First-principles data

| formula | case | functional | remark | result |
|---|---|---|---|---|
| hcp Ru(0001) / Zr-terminated P6/mmm Zr4Al3(10-10) junction | bottom-to-top order, commensurate at 14:3 surface unit cells, ≤2.3% strain, close-packed directions aligned | r²SCAN | an idealized interface; a lower structure may exist | d_int between the lower Ru and the upper Zr4Al3 0.69 angstrom; nearest-neighbour Ru–Al distance from the lower Ru to the upper Zr4Al3 2.42 angstrom; nearest-neighbour Ru–Zr distance from the lower Ru to the upper Zr4Al3 2.66 angstrom |
| interface between fcc Ir(111) and C40-type NbSi2(0001) | bottom-to-top order, commensurate at 3:1 surface unit cells, ≤0.9% strain, close-packed directions aligned | r²SCAN | an idealized interface | d_int between the lower Ir and the upper NbSi2 2.12 angstrom; nearest-neighbour Ir–Si distance from the lower Ir to the upper NbSi2 2.36 angstrom; nearest-neighbour Ir–Nb distance from the lower Ir to the upper NbSi2 2.68 angstrom |
| CsCl-type NiAl(110) / Al-terminated θ-CuAl2(110) junction | bottom-to-top order, commensurate at 7:4 surface unit cells, ≤2.6% strain, close-packed directions aligned | r²SCAN | an idealized interface; a lower structure may exist | interlayer spacing (between the lower NiAl and the upper CuAl2) 1.40 Å; shortest Al-Al distance (between the lower NiAl and the upper CuAl2) 2.61 Å; closest contact between aluminum in the NiAl below and copper in the CuAl2 above 2.49 angstrom; closest contact between nickel in the NiAl below and aluminum in the CuAl2 above 2.44 angstrom; closest contact between nickel in the NiAl below and copper in the CuAl2 above 2.49 angstrom |
| bcc Mo(110) / 4 atomic planes of Mo2N (fcc metal with ordered N in half of its octahedral holes)(001) / bcc Mo(110) junction | lowest layer named first, shared in-plane supercell holding 8:3:8 surface cells, peak strain 3.2%, angle between close-packed rows across the lower interface 8°, across the upper 8° | r²SCAN | an idealized interface; a layer is distorted or partly rebuilt; a lower structure may exist | interlayer spacing between the Mo2N and the upper Mo 2.24 angstrom; d_min(N-Mo) between the Mo2N and the top Mo 2.08 angstrom; shortest Mo-Mo distance (between the Mo2N and the upper Mo) 2.49 Å |
| the Rh2Si-terminated MnP-type RhSi(101) / 7 atomic planes of N-terminated rock-salt TiN(111) / Rh2Si-terminated MnP-type RhSi(101) junction | listed from the bottom up, matched at 4:14:4 surface cells, strained by up to 3.8%, each crystal's close-packed rows turned from the last one's by 8° then 8°, the two leads aligned | r²SCAN | an idealized interface; a lower structure may exist | interface distance d_int between TiN and the top RhSi 1.80 angstrom; nearest-neighbour N–Si spacing (minimum) between the TiN and the overlying RhSi 1.73 angstrom; nearest-neighbour N–Rh spacing (minimum) between the TiN and the overlying RhSi 1.97 angstrom; nearest-neighbour Ti–Si spacing (minimum) between the TiN and the overlying RhSi 2.73 angstrom; nearest-neighbour Ti–Rh spacing (minimum) between the TiN and the overlying RhSi 2.91 angstrom |
| bcc Mo(110) / Nb-terminated A15 Nb3Al(001) junction | bottom-to-top order, commensurate at 12:3 surface unit cells, ≤2.6% strain, close-packed directions aligned | r²SCAN | an idealized interface | d_int between the lower Mo and the upper Nb3Al 0.39 angstrom; nearest-neighbour Mo–Al distance from the lower Mo to the upper Nb3Al 2.61 angstrom; nearest-neighbour Mo–Nb distance from the lower Mo to the upper Nb3Al 2.65 angstrom |
| fcc Rh(111) / L12 Al3Sc(111) junction | sequence from the lowest layer up, 13:3 near-coincidence of surface cells, strains within 1.7%, 16° rotation between one crystal's close-packed rows and the next's | r²SCAN | an idealized interface | d_int between the lower Rh and the upper Al3Sc 2.10 angstrom; nearest-neighbour Rh–Al distance from the lower Rh to the upper Al3Sc 2.34 angstrom; nearest-neighbour Rh–Sc distance from the lower Rh to the upper Al3Sc 2.39 angstrom |
| CsCl-type NiAl(110) / 4 atomic planes of bcc Ta(110) / CsCl-type NiAl(110) junction | listed from the bottom up, matched at 4:6:4 surface cells, each crystal's close-packed rows turned from the last one's by 16° then 16° | r²SCAN | an idealized interface | interlayer spacing (between the Ta and the upper NiAl) 2.31 Å; shortest distance from Ta atoms in the tantalum layer to Al atoms in the upper NiAl 2.77 angstrom; shortest distance from Ta atoms in the tantalum layer to Ni atoms in the upper NiAl 2.67 angstrom |
| fcc Rh(111)/Ti-terminated rocksalt TiN(111)/fcc Rh(111) heterostructure with a TiN thickness of 7 atomic planes | stack listed bottom to top, 9:7:9 surface unit cells, maximum strain 1.2%, twist between close-packed rows of successive crystals 19° then 19°, leads twinned | r²SCAN | an idealized interface | interlayer spacing between the TiN and the upper Rh 2.14 angstrom; d_min(N-Rh) between the TiN and the top Rh 3.36 angstrom; d_min(Ti-Rh) between the TiN and the top Rh 2.32 angstrom |
| fcc Ir(111) / Si-terminated fluorite CoSi2(111) junction | sequence from the lowest layer up, 13:7 near-coincidence of surface cells, strains within 0.7%, 5° rotation between one crystal's close-packed rows and the next's | r²SCAN | an idealized interface | d_int between the lower Ir and the upper CoSi2 1.85 angstrom; nearest-neighbour Ir–Si distance from the lower Ir to the upper CoSi2 2.26 angstrom; nearest-neighbour Ir–Co distance from the lower Ir to the upper CoSi2 2.57 angstrom |
| bcc W(110) / D022 Al3Ti(112) junction | bottom-to-top order, commensurate at 12:3 surface unit cells, ≤1.1% strain, close-packed directions aligned | r²SCAN | an idealized interface | d_int between the lower W and the upper Al3Ti 2.25 angstrom; nearest-neighbour W–Al distance from the lower W to the upper Al3Ti 2.63 angstrom; nearest-neighbour W–Ti distance from the lower W to the upper Al3Ti 2.66 angstrom |
| Si-terminated fluorite NiSi2(111) / 7 atomic planes of Ta-terminated rock-salt TaN(111) / Si-terminated fluorite NiSi2(111) junction | lowest layer named first, shared in-plane supercell holding 3:4:3 surface cells, peak strain 3%, angle between close-packed rows across the lower interface 30°, across the upper 30°, metal on both sides oriented alike | r²SCAN | an idealized interface | interplanar spacing across the interface between the lower NiSi2 and the TaN 2.11 angstrom; minimum Si–N separation across the lower NiSi2/TaN interface 3.33 angstrom; minimum Si–Ta separation across the lower NiSi2/TaN interface 2.48 angstrom; minimum Ni–Ta separation across the lower NiSi2/TaN interface 2.94 angstrom |
| C54 TiSi2(001) / 7 atomic planes of N-terminated rock-salt TiN(111) / C54 TiSi2(001) junction | bottom layer first, surface-cell ratio 3:7:3, strain ≤ 3%, close-packed rows twisted 18° at the lower interface and 18° at the upper, axes ordered a < b < c | r²SCAN | an idealized interface | interplanar spacing across the interface between the lower TiSi2 and the TiN 1.63 angstrom; minimum Si–N separation across the lower TiSi2/TiN interface 1.81 angstrom; minimum Si–Ti separation across the lower TiSi2/TiN interface 2.91 angstrom; minimum Ti–N separation across the lower TiSi2/TiN interface 1.92 angstrom; shortest Ti-Ti distance (between the lower TiSi2 and the TiN) 2.75 Å |
| hcp Ru(0001) / 3 atomic planes of N-terminated rock-salt TiN(111) / fcc Rh(111) junction | lowest layer named first, shared in-plane supercell holding 9:7:9 surface cells, peak strain 1.4%, angle between close-packed rows across the lower interface 19°, across the upper 19° | r²SCAN | an idealized interface | lower Ru/TiN interfacial interlayer spacing 1.43 angstrom; minimum Ru-N distance at the interface between the lower Ru and the TiN 1.95 angstrom; minimum Ru-Ti distance at the interface between the lower Ru and the TiN 2.75 angstrom |
| bcc-Mo(110)/7-monolayer bcc-W(110)/bcc-Mo(110) stack | bottom layer first, strain at most 0.4%, close-packed rows parallel | r²SCAN | an idealized interface | vertical distance between the facing atomic planes of W and the Mo above it 2.24 angstrom; minimum W–Mo distance between the W and the top Mo 2.74 angstrom |
| fcc Rh(111) / 7 atomic planes of Ta-terminated WC-type TaN(0001) / fcc Rh(111) junction | stack listed bottom to top, 16:13:16 surface unit cells, maximum strain 1%, twist between close-packed rows of successive crystals 14° then 14°, leads twinned | r²SCAN | an idealized interface | interlayer spacing between the TaN and the upper Rh 2.24 angstrom; d_min(N-Rh) between the TaN and the top Rh 3.63 angstrom; d_min(Ta-Rh) between the TaN and the top Rh 2.46 angstrom |
| bcc W(110) / 4 atomic planes of bcc Ta(110) / hcp Ru(0001) junction | lowest layer named first, shared in-plane supercell holding 5:5:6 surface cells, peak strain 2.7%, angle between close-packed rows across the lower interface 0°, across the upper 19° | r²SCAN | an idealized interface | interlayer distance between the lower W and Ta 2.27 angstrom; d_min(W–Ta) between the lower W and the Ta 2.79 angstrom |
| the C11b MoSi2(110) / 2 atomic planes of rock-salt TiN(001) / C11b MoSi2(110) junction | listed from the bottom up, matched at 6:12:6 surface cells, strained by up to 2.5%, each crystal's close-packed rows turned from the last one's by 3° then 3° | r²SCAN | an idealized interface | interface distance d_int between TiN and the top MoSi2 2.60 angstrom; nearest-neighbour N–Si spacing (minimum) between the TiN and the overlying MoSi2 2.73 angstrom; nearest-neighbour N–Mo spacing (minimum) between the TiN and the overlying MoSi2 2.32 angstrom; nearest-neighbour Ti–Si spacing (minimum) between the TiN and the overlying MoSi2 2.57 angstrom; nearest-neighbour Ti–Mo spacing (minimum) between the TiN and the overlying MoSi2 2.87 angstrom |
| the hcp Ru(0001) / one sheet of 2H-TaS2 / hcp Ru(0001) junction | listed from the bottom up, matched at 13:9:13 surface cells, strained by up to 1.3%, each crystal's close-packed rows turned from the last one's by 14° then 14°, taking the sheet's zigzag rows | r2SCAN+rVV10 | an idealized interface | interlayer spacing (between the lower Ru and the 2H-TaS2) 2.22 Å; shortest Ru-S distance (between the lower Ru and the 2H-TaS2) 2.34 Å; shortest Ru-Ta distance (between the lower Ru and the 2H-TaS2) 3.67 Å |
| fcc Ir(111) / Mo-terminated A15 Mo3Al(001) junction | sequence from the lowest layer up, 15:4 near-coincidence of surface cells, strains within 1.5%, 14° rotation between one crystal's close-packed rows and the next's | r²SCAN | an idealized interface | d_int between the lower Ir and the upper Mo3Al 0.17 angstrom; nearest-neighbour Ir–Al distance from the lower Ir to the upper Mo3Al 2.39 angstrom; nearest-neighbour Ir–Mo distance from the lower Ir to the upper Mo3Al 2.50 angstrom |
| fcc Ir(111) / one sheet of 2H-TaS2 / fcc Ir(111) junction | listed from the bottom up, matched at 13:9:13 surface cells, strained by up to 1%, each crystal's close-packed rows turned from the last one's by 14° then 14°, the two leads twinned, taking the sheet's zigzag rows | r2SCAN+rVV10 | an idealized interface | interlayer spacing (between the 2H-TaS2 and the upper Ir) 2.26 Å; shortest S-Ir distance (between the 2H-TaS2 and the upper Ir) 2.31 Å; shortest Ta-Ir distance (between the 2H-TaS2 and the upper Ir) 3.72 Å |
| hcp Ru(0001) / 7 atomic planes of bcc Mo(110) / hcp Ru(0001) junction | lowest layer named first, shared in-plane supercell holding 15:14:15 surface cells, peak strain 1.8%, angle between close-packed rows across the lower interface 11°, across the upper 11° | r²SCAN | an idealized interface | vertical distance between the facing atomic planes of Mo and the Ru above it 2.28 angstrom; minimum Mo–Ru distance between the Mo and the top Ru 2.45 angstrom |
| CsCl-type RhAl(110) / 4 atomic planes of hcp Ru(0001) / CsCl-type RhAl(110) junction | bottom → top, 5:10:5 surface cells, ε_max = 3.3%, close-packed rows ∥ | r²SCAN | an idealized interface | interlayer spacing (between the lower RhAl and the Ru) 2.28 Å; shortest distance from Al atoms in the lower RhAl to Ru atoms in the ruthenium layer 2.59 angstrom; shortest distance from Rh atoms in the lower RhAl to Ru atoms in the ruthenium layer 2.69 angstrom |
| the bcc Mo(110) / 4 atomic planes of rock-salt TiC(001) / bcc Mo(110) junction | listed from the bottom up, matched at 7:5:7 surface cells, strained by up to 2%, each crystal's close-packed rows turned from the last one's by 9° then 9° | r²SCAN | an idealized interface | interlayer spacing between the TiC and the upper Mo 2.14 angstrom; d_min(C-Mo) between the TiC and the top Mo 2.09 angstrom; d_min(Ti-Mo) between the TiC and the top Mo 2.59 angstrom |